{"compound": "free sheet of graphene", "system": "one impact of a neutral 25 eV Ar atom, incident along the normal, on a line that passes 1.10 Å from C at the top and 1.11 Å from C at the top, slab at 0 K, depths below the host's highest atom, negative above it", "method": "r2SCAN molecular dynamics", "remark": "one trajectory, not a mean", "depth of the projectile at t = 72.3 fs [Å]": -1.72, "depth of the projectile at t = 95.7 fs [Å]": -2.36}
{"compound": "amorphous In-Zn oxide (In:Zn = 2:1)", "system": "O atom (neighbours Zn at 1.92 Å (which has 4 O), In at 2.04 Å (5 O), In at 2.09 Å (5 O); 3.88 Å from the defect) at an O vacancy holding one H (charge +1; as H on metal; the missing O was bonded to 3 In and 1 Zn; nearest metals Zn at 2.2 Å, In at 2.2 Å, In at 2.3 Å, In at 2.3 Å and Zn at 3.4 Å)", "method": "r2SCAN", "remark": "such values missed their lab check; a learned potential made the glass", "C_Q(¹⁷O) [MHz]": 5.46, "electric field gradient asymmetry parameter": 0.56}
{"compound": "hydroxylated (0001) surface of α-quartz SiO₂ (geminal silanols, 9.7 OH/nm²)", "system": "ordered monolayer of the silanetriol C6H8O3Si (O-H* + R-Si(OH)3 → O-Si(OH)2R* + H2O, R = phenyl)", "method": "BEEF-vdW on rev-vdW-DF2 geometries", "remark": "not checked against measurements; the silanes aren't cross-linked; a small difference, which magnifies errors; at one density or more, includes a rearrangement of the surface", "grafting energy per additional molecule between grafting densities of 3.25 and 4.87 nm⁻² (negative = favourable) [eV]": 0.0}
{"compound": "gaseous W(N2)⁻", "system": "quartet, anion of: (dinitrogen)tungsten", "method": "ωB97X-D3(BJ)", "remark": "a ground state's spin is unsure", "W(center)–N(ligand) distance [Å]": 1.919}
{"compound": "YAgSb₂", "space_group": "P4/nmm", "system": "r2SCAN structure", "method": "r2SCAN with spin–orbit coupling + Boltzmann transport with a constant relaxation time", "remark": "the same calculation in r2SCAN missed its lab check on Hall coefficients for a constant mean free path; a component's sign depends on the scattering that is assumed; may not be converged; so anisotropic that a polycrystal's value can lie far from the mean", "ordinary Hall effect (OHE) coefficient in a weak a-axis magnetic field at 295 K (negative for electrons) [×10⁻¹⁰ m³/C]": -31.9, "low-field ordinary Hall coefficient R_H at 295 K for B ∥ c [×10⁻¹⁰ m³/C]": -2.37, "ordinary Hall effect (OHE) coefficient averaged over orientations at 295 K (weak field, negative for electrons) [×10⁻¹⁰ m³/C]": -22.1}
{"compound": "TiN(001)/a-HfO₂/TiN(001) stack with 5.2 extra O atoms per nm²", "system": "added C atom (bonded to 1 N at 1.37 Å and 5 Ti at 2.08 to 2.24 Å; in the electrode's outer plane) at C on O's site (in the electrode's outer plane) in a stack", "method": "LAK ΔSCF on r2SCAN geometries", "remark": "atoms' shifts narrowly missed their lab check; one small model of the interface; the stack has a lower, rebuilt form; includes a wider rearrangement of the stack; atoms move off their sites; the oxide's binding energies are probably too high", "C 1s binding energy relative to the Fermi level, calibrated to one measured line [eV]": 283.34}
{"compound": "isolated slab with 8 metal-atom layers built from bulk ferroelectric Pca21 Hf₀.₅Zr₀.₅O₂ in the (011) orientation", "system": "polar axis c, Hf and Zr in alternate planes, with 4 H2O taken up on each face per 37 Å² cell", "method": "r2SCAN+rVV10", "remark": "not checked against measurements", "mean cation–anion bond length in cation layer 7 (numbered from the positively polarized face) [Å]": 2.128, "mean cation–anion bond length in cation layer 8 (numbered from the positively polarized face) [Å]": 2.126}
{"compound": "Si substituting for In, with H added, near the a-HfO₂/a-In₂O₃ interface", "system": "3.1 Å into the amorphous In2O3 from interface 1", "method": "HSE06", "remark": "one site in one model; includes a wider rearrangement of the stack; not checked against measurements", "hydrogen binding energy (positive when bound, relative to the free atom) for a charge-conserving reaction at q = +2 [eV]": 4.77, "E_b(H) at E_F = E_V of a-In₂O₃ (vs. free H atom, E_b > 0 means bound) [eV]": 5.61, "detachment energy of hydrogen as a free atom when the Fermi level lies at midgap of amorphous In₂O₃ [eV]": 4.59, "dissociation energy for release of a free H atom, E_F = E_CBM of a-In₂O₃ [eV]": 3.41}
{"compound": "fcc Cu Σ5(001) twist GB with N solute", "system": "interstitial, 1.56 solute atoms per nm²", "method": "r2SCAN + Landauer transport", "remark": "this method missed its lab check on pure metals' clean boundaries; may not be converged", "increase in resistance-area product over the clean boundary [fΩ m²]": 0.143, "ASR (area-specific resistance) [fΩ m²]": 0.301, "mean electron reflectivity [%]": 25.0, "conductance per area from the Landauer formula [×10¹⁵ S/m²]": 0.8299}
{"compound": "wurtzite ZnO with Mg on 41.7% of the cation sites", "system": "stress-free, one quasi-random Zn28Mg20O48 cell, uniform polarization reversal through the layered hexagonal structure", "method": "PBEsol", "remark": "the same calculation in r2SCAN+rVV10 missed its lab check; real films switch at far lower fields", "theoretical intrinsic coercivity from the steepest slope of the polarization-reversal path, forward [MV/cm]": 11.0, "intrinsic switching field from the maximum slope of the energy path, backward [MV/cm]": 11.1}
{"compound": "gas-phase reaction MoO2Et2 → MoO2Et + Et", "method": "a collision-limit estimate on ωB97M-V//PBE0-D3(BJ)", "remark": "not checked against measurements", "upper-limit estimate of log10(k_∞ / s⁻¹) at T = 200 °C": -8.8, "upper-limit estimate of log10(k_∞ / s⁻¹) at T = 300 °C": -3.9, "upper-limit estimate of log10(k_∞ / s⁻¹) at T = 400 °C": -0.4}
{"compound": "the aqueous cleavage of the Si-N bond of Si(OH)2-NH in the ring Si(OH)2NH(SiH2NH)3 (a cluster model of silicon nitride) by water (helped by H3PO4)", "system": "3 further explicit waters, etchant at 1 mol/L, associative path", "method": "PBE0-D3(BJ)/SMD//B3LYP-D4", "remark": "this method missed its lab check; the change with temperature is unreliable; ωB97M-V's Si-N barriers are far below those from measured etch rates", "decadic logarithm of the Eyring–Polanyi rate per bond in s⁻¹ at 80 °C with etchant at 1 mol dm⁻³": 3.7, "decadic logarithm of the Eyring–Polanyi rate per bond in s⁻¹ at 160 °C with etchant at 1 mol dm⁻³": 3.2}
{"compound": "porous low-k organosilicate glass (SiCOH) with two methyl groups per three Si atoms (simulated as Si₂₇C₁₈O₄₅H₅₄)", "system": "reaction Si-CH3 + H2 → Si-H + CH4 of one molecule with one Si-CH3 bond, at one 1.84 Å bond picked for a low transition state, with the attacked Si bonded to 3 O and 1 C, and the leaving C to 3 H and 1 Si at angles of 109°, 111° and 112° to the bond, with the molecule beside it, before it reacts", "method": "r2SCAN+rVV10", "remark": "the glass is a bond-switching model", "net charge on the attacked Si by Bader partitioning [e]": 3.15, "Bader charge of the leaving carbon [e]": -0.80, "q_Bader(attacking H of the molecule) [e]": -0.01, "net Bader charge on the transferring H [e]": 0.01}
{"compound": "Mo(110) with a terrace F coverage of 0.9 nm⁻²", "system": "etch step *MoOF2 + *F → MoOF3(g) (the Mo is an adatom, and takes F from the terrace), 1.12 nm² cell", "method": "r2SCAN+rVV10", "remark": "not checked against measurements; a structure isn't fully relaxed", "E_TS − E_products(ads) [eV]": 0.13}
{"compound": "isolated slab with 6 metal-atom layers built from bulk ferroelectric Pca21 ZrO₂ in the (100) orientation", "system": "polar axis c, 1×2 cell, bare, doped with 2 N for O and 1 O vacancy per 51 Å² cell, dopants in the middle layers", "method": "PBEsol on r2SCAN+rVV10 geometries", "remark": "not checked against measurements; the doped film is only metastable", "dopant solution energy referenced to NH₃ (taken up) and H₂O (released) [eV per N]": 2.904, "absolute value of the change in the vacuum potential jump on dopant incorporation [eV]": 0.13}
{"compound": "ferroelectric Pca2_1 Hf₀.₅Zr₀.₅O₂(001) film sandwiched between Mo(110) electrodes under short-circuit conditions", "system": "8 cation planes thick, ordered alloy, bcc Mo strained to fit the film, single domain, polarization counted from cubic fluorite, with Si in place of all the outermost cations at its top interface", "method": "PBEsol with a finer k-mesh on r2SCAN+rVV10 geometries", "remark": "not checked against measurements; an interface reacted", "excess energy of the P↑ state over the P↓ state [J/m^2]": 0.14}
{"compound": "gas-phase dissociation Et2S → CH3CH2S + C2H5", "system": "parent molecule: diethyl sulfide", "method": "PBE0-D3(BJ)//ωB97X-D3(BJ)", "remark": "not checked against measurements", "bond dissociation energy at 0 K [eV]": 2.95}
{"compound": "4H-SiC(0001), with one OH on each top Si atom", "system": "RuO4 adsorbed, 0.98 nm² cell", "method": "transition-state theory on optB88-vdW//r2SCAN+rVV10", "remark": "not checked against measurements; an electron probably moves on adsorption; on the hexagonally stacked one of this polytype's two terraces", "Arrhenius E_a for molecular desorption at 250 °C [eV]": 0.29, "common logarithm of k_des in s⁻¹ for the molecularly adsorbed species leaving intact at 150 °C": 11.7, "common logarithm of k_des in s⁻¹ for the molecularly adsorbed species leaving intact at 250 °C": 12.4, "common logarithm of k_des in s⁻¹ for the molecularly adsorbed species leaving intact at 350 °C": 12.8, "common logarithm of k_des in s⁻¹ for the molecularly adsorbed species leaving intact at 450 °C": 13.1}
{"compound": "an adatom of Ti on free-standing monolayer 2H-MoSe2", "method": "HSE06", "remark": "such sites, shapes and spins missed their lab check", "perpendicular height of the Ti atom above the sheet's outermost atomic plane for q = +1 [Å]": 1.65, "net Bader charge of Ti in the +1 charge state [e]": 1.11, "spin magnetic moment per supercell, charge state 0 [Bohr magnetons]": 0.0, "d(Ti–Se) to the nearest neighbour at q = 0 [Å]": 2.26, "net Bader charge of Ti in the 0 charge state [e]": 1.38}
{"compound": "transition state for H penetration into the Ru(0001) surface", "system": "1.7 H atoms/nm², between its most stable site up to 2.15 Å deep and that 2.15 to 4.3 Å deep", "method": "rev-vdW-DF2", "max. host atom displacement [Å]": 0.11, "host-lattice strain energy [eV]": 0.32}
{"compound": "bare Ru(0001) versus methylated amorphous SiO₂ (a model of SiOCH), with 2.8 Si-CH₃ and 1.4 OH per nm²", "system": "initial uptake of (2,4-dimethylpentadienyl)(ethylcyclopentadienyl)ruthenium after the inhibitor aniline (100 Pa; a full layer wherever it stays), precursor at 10 Pa", "method": "transition-state theory on r2SCAN+rVV10 (no better than guessing on published processes)", "remark": "this method missed its lab check on sticking probabilities; first steps on ideal surfaces, not a film's selectivity; one patch of a glass that a learned potential made; the limits are for a further step that takes 1 s or no time; the slab may have a lower form; this approach missed its lab check on selectivity; uptake on Ru(0001) may be too high; uptake on SiOCH is rough", "lower limit of log10 of the uptake-rate ratio Ru(0001)/SiOCH at 150 °C": 11.2, "upper limit of the common logarithm of the uptake rate on Ru(0001) divided by that on SiOCH, 150 °C": 12.7}
{"compound": "gas-phase CH₃F fragmenting into CH₃ and atomic fluorine", "method": "CCSD(T)//ωB97X-D3(BJ)", "remark": "not checked against measurements", "bond dissociation energy at 0 K [eV]": 4.67}
{"compound": "the reaction Ir(EtCp)(cod)* → Ir(cyclo[CCH2CH2CHCHCH2CH2CH])(EtCp)* + H* on Ir(111)", "system": "cod: 1,5-cyclooctadiene", "method": "rev-vdW-DF2", "remark": "this method puts whole depositions too far uphill", "energy of reaction with all species adsorbed separately [eV]": -2.60}
{"compound": "face-centered cubic elemental silver", "system": "Ta on a lattice site", "method": "RPBE", "remark": "the same calculation in PBEsol missed its lab check", "diagonal component of the isotropic elastic dipole tensor, P_11 = P_22 = P_33 (positive for lattice expansion) [eV]": -0.9}
{"compound": "reaction Ti(NH3)CpCl3* → TiCpCl3* + NH3* on N/Ti-terminated TiN(100)", "method": "harmonic transition-state theory on optB88-vdW//rev-vdW-DF2", "remark": "the same calculation in rev-vdW-DF2 missed its lab check on barriers", "decadic logarithm of the forward rate coefficient in s⁻¹ at 200 °C": 10.2, "decadic logarithm of the forward rate coefficient in s⁻¹ at 300 °C": 10.7, "decadic logarithm of the forward rate coefficient in s⁻¹ at 400 °C": 11.1, "log10 of the reverse rate constant in s⁻¹ at 300 °C, per site at unit coverages": 9.5}
{"compound": "a-HfO₂ with an OH site density of 6.7 sites/nm²", "system": "1,2-ethanedithiol adsorbed, 1.19 nm² cell, gas at 10 Pa", "method": "transition-state theory on ωB97M-V//r2SCAN+rVV10", "remark": "not checked against measurements; one patch of a glass that a learned potential made", "log10 of the fractional coverage of physisorbed or chemisorbed intact molecules in equilibrium with the gas at 250 °C, not counting reactions": -2.4}
{"compound": "ferroelectric lithium tantalate", "space_group": "R3c", "system": "C interstitial defect", "method": "HSE06", "C–O nearest-neighbour bond length for charge +4 [Å]": 1.27, "C–O nearest-neighbour bond length for charge +2 [Å]": 1.42, "C–O nearest-neighbour bond length for charge 0 [Å]": 1.25, "C–O nearest-neighbour bond length for charge -1 [Å]": 1.32, "C–O nearest-neighbour bond length for charge -2 [Å]": 1.34}
{"compound": "CaF₂ (calcium fluoride)", "space_group": "Fm3̄m", "system": "O replacing F, in its lowest form at each charge", "method": "r2SCAN", "remark": "a doubtful state; not checked against measurements", "P_min (q = +1, E_F at VBM), lowest principal value of the elastic dipole tensor P_ij (P > 0 for expansion) [eV]": 0.4, "elastic dipole tensor, middle principal component, q = +1, E_F at VBM, positive if the defect expands the lattice [eV]": 4.4, "highest principal component of the elastic dipole tensor, P_max (charge state +1, Fermi level at the valence band maximum, positive for expansion of the host) [eV]": 7.2}
{"compound": "Me-amd overlayer on the Co(0001) surface", "system": "0.85 nm² cell, Me-amd: N,N'-dimethylacetamidinate", "method": "rev-vdW-DF2", "remark": "not checked against measurements", "adlayer formation energy per adsorbate at 1.2 nm⁻², from CH₄(g), NH₃(g) and H₂(g) [eV]": 3.15, "adlayer formation energy per adsorbate at 2.4 nm⁻², from CH₄(g), NH₃(g) and H₂(g) [eV]": 3.23, "adlayer formation energy per adsorbate at 3.5 nm⁻², from CH₄(g), NH₃(g) and H₂(g) [eV]": 3.50}
{"compound": "gaseous Mo(NtBu)2Me2", "system": "name: bis(tert-butylimido)dimethylmolybdenum", "method": "binary-encounter-Bethe (BEB) theory on Hartree-Fock orbitals with an ωB97M-V threshold", "remark": "not checked against measurements; Hartree-Fock's electronic state may differ from DFT's", "total electron ionization cross section at 70 eV [Å²]": 35.1, "total electron ionization cross section at 100 eV [Å²]": 34.3, "total electron ionization cross section at 200 eV [Å²]": 27.4, "total electron ionization cross section at 500 eV [Å²]": 16.1, "total electron ionization cross section at 1000 eV [Å²]": 9.77}
{"compound": "N₂ on the Ni/Si-terminated NiSi(010) surface (b < a < c setting)", "method": "optB88-vdW//rev-vdW-DF2", "remark": "the same calculation in rev-vdW-DF2 missed its lab check on binding energies", "harmonic-oscillator adsorption free energy at 10 Pa, 200 °C [eV]": 0.74, "harmonic-oscillator adsorption free energy at 10 Pa, 300 °C [eV]": 0.95, "harmonic-oscillator adsorption free energy at 10 Pa, 400 °C [eV]": 1.16}
{"compound": "Se vacancy with added F near the interface of amorphous HfO2 on monolayer WSe2", "system": "1.6 Å into the monolayer WSe2 from interface 1", "method": "r2SCAN+rVV10", "remark": "one site in one model; includes a wider rearrangement of the stack; its depth differs with its charge; the same calculation in HSE06 missed its lab check", "(+1/-1) charge transition level above the VBM of monolayer WSe₂ [eV]": 0.11}